Calculated properties

cubic Pd2ZrGa in Fm-3m by DFT (r2SCAN) → net magnetization 0.00 μ_B/atom
tetragonal SrAuGa6 in P4/mmm by DFT (r2SCAN) → heat of formation -0.39 eV/atom
tetragonal Ag16AlB15Se32 in I-4 by DFT (r2SCAN) → heat of formation -0.16 eV/atom
ZrPtZn5 in P4/mmm by DFT (r2SCAN) → computed band gap Eg 0.00 eV
tetragonal Rh4Be3Si in I4/mmm, (100) surface plane by DFT (r2SCAN) → electron work function 4.90 eV
trigonal GeSiTe3 in P-31m, (10-12) surface plane by DFT (r2SCAN) → surface energy σ 0.13 J/m²
Li2PbSiO4 in P3121 by DFT (r2SCAN) → shear modulus G 39 GPa, elastic modulus (E) 102 GPa
NbMoBe4 in P-3m1 by DFT (r2SCAN) → net magnetization 0.00 μ_B/atom